When a (1 0 1) slab of Fe2PtPdNi2 (P4/mmm) (thickness t = 10.2 Å) is calculated with PBEsol, the N(E) within ~0.2 eV of E_F is 1.042 states/eV per atom, the spin polarisation of the electronic states near the Fermi level is -61.45 % and the highest spin moment of any atom is 3.021 Bohr magnetons.
When Cd4HgSTe4 (R3m) is calculated with r2SCAN, the directionally averaged hole effective mass (harmonic mean) is 0.140 m_0.
When Y6GaTe5 (C2/m) is calculated with LDA, the N(E) within ~0.4 eV of E_F is 0.440 states/eV per atom.
We ran optB88-vdW on manganese replacing copper (Mn_{Cu}) in Hf4Ir3Cu (Pmm2) (substitution level 1/4) and found that its N(E) within ~0.4 eV of E_F is 0.673 states/eV per atom.
When beta-Nb2C is calculated with r2SCAN+SOC, the N(E) within ~0.2 eV of E_F is 0.416 states/eV per atom.
We ran PBEsol on LaAu3As2 (P-1) and found that its N(E) within ~0.4 eV of E_F is 0.215 states/eV per atom.
When Rb2Pt4SeS5 (Cm) is calculated with PBEsol, the m_e* is 0.45 m_0.
When a (0 1 0) slab of Cs2PbSbH (P2_1/m) (thickness t = 9.3 Å) is calculated with r2SCAN, the calculated min. direct gap is 0.258 eV.
When a sheet of Bi2Sb4Se4Te5 (Cm) (1 layer) is calculated with rVV10 (remark: doubtful), the ionization potential (IP) is 5.3 eV.
We ran HSE06 on a (0 0 1) slab of WTiO4 (P2_1) (thickness t = 10.1 Å) and found that its ionization potential (IP) is 6.2 eV.
We ran r2SCAN+D4 on a neutral Cd vacancy in CsAuCdSe2 (C2/m) (30-atom cell, from the pure elements) (remark: doubtful: it includes the strain energy of another functional's geometry) and found that its formation energy is 3.2 eV.
We ran r2SCAN+D3(BJ)-ATM on germanium replacing niobium (Ge_{Nb}) in KNaLaNbO5 (P4/nmm) (substitution level 1/4) and found that its net magnetic moment of the simulation cell (spin only) is 1 Bohr magnetons and its highest spin moment of any atom is 0.222 Bohr magnetons.